Calculated properties

derived from AMSET without the carriers' screening of phonons (r²SCAN's bands fitted to HSE06's, with spin-orbit coupling), and from the phonons' Boltzmann equation (r²SCAN) gives trigonal YCuZnAs2 (P3m1) (temperature: 300) a maximum n-type thermoelectric figure of merit at 900 K (κ_L scaled from 300 K) of 1.80.
r²SCAN, Reuss's bound at 300 K gives hexagonal titanium monoxide (TiO) (P-62m) a r2SCAN Reuss-averaged bulk modulus at 300 K of 223.7 GPa.
r2SCAN predicts that the cubic Sc2RuAl (331) surface (Fm-3m) has a work function φ of 3.41 eV.
r2SCAN predicts that tetragonal HfVTe (P4/nmm) has a mean atomic volume of 22.9 Å^3/atom.